When CHfN2Ti2 (space group Imm2) is calculated with DFT-LDA, the density of electronic states g(E) within roughly 0.2 eV on either side of the Fermi level is 0.361 states/eV per atom.